Task: estimate the DFT-r2SCAN result for La2PdPt2 [Immm].
Answer: nearest neighbours (Pt–Pt) 2.76 Å, nearest neighbours (Pd–Pt) 2.91 Å and nearest neighbours (La–Pt) 3.02 Å

Q: What does DFT-HSE06 give for Ho2Cu(SO4)2(TeO3)2 [P-1] (remark: 4f moments left out)?
A: The sizes of the largest moments within atomic spheres (Cu) is 0.76 μB.

Task: estimate the DFT-r2SCAN result for VIrZn2 [F-43m, No. 216].
Answer: shear modulus 36.3 GPa, Young's modulus 103 GPa, Poisson ratio 0.41, density 11.5 g/cm³, hydrostatic bulk modulus 200 GPa and universal anisotropy index 25

Task: estimate the DFT-r2SCAN result for Pd6In3Ga [P2_1/m, No. 11].
Answer: electrons per atom (filled shells, Ga 4s) 1.1, band centre from the Fermi level (filled shells, Ga 4s) -7.32 eV, electrons per atom (filled shells, Ga 4p) 2.1 and band centre from the Fermi level (filled shells, Ga 4p) -3.88 eV

Task: estimate the r2SCAN+rVV10 result for RbTlSiSeS2 [C2/m].
Answer: field gradient Vzz (Si) -2.53 ×10²¹ V/m², field gradient's asymmetry (Si) 0.96, field gradient Vzz (Se) 23.8 ×10²¹ V/m² and field gradient's asymmetry (Se) 0.15

Task: estimate the DFT-r2SCAN result for ThRuAsN [P4/nmm, No. 129].
Answer: electrons per atom (filled shells, Th 6d) 1.9, band centre from the Fermi level (filled shells, Th 6d) -3.34 eV, electrons per atom (filled shells, Th 5f) 0.6, band centre from the Fermi level (filled shells, Th 5f) -2.17 eV, electrons per atom (filled shells, Ru 4d) 7.5 and band centre from the Fermi level (filled shells, Ru 4d) -2.30 eV

Task: estimate the DFT-r2SCAN result for CaCrIrO6 [P-31c, No. 163].
Answer: mean Bader charge (Ca) 1.67 e, mean Bader charge (Cr) 2.08 e, mean Bader charge (Ir) 2.22 e and mean Bader charge (O) -1.00 e

Task: estimate the DFT-HSE06 result for Cs3ReCl2F6 [C2/m, No. 12].
Answer: computed band gap 2.00 eV

Q: What does DFT-r2SCAN give for Bi14MoO24 [P1, No. 1]?
A: The distance to the next valence band is 0.01 eV.

Task: estimate the DFT-r2SCAN result for BaNi2As2 [C2/c, No. 15].
Answer: electrons per atom (filled shells, As 4p) 4.1 and band centre from the Fermi level (filled shells, As 4p) -3.61 eV

Task: estimate the r2SCAN+rVV10 result for C9H9BN6O3 [P63/m].
Answer: distance to the next valence band 0.04 eV

Task: estimate the r2SCAN+rVV10 result for La2NiBeI [P-6m2, No. 187].
Answer: magnetisation 0.009 T and spin polarisation at Fermi level -6 %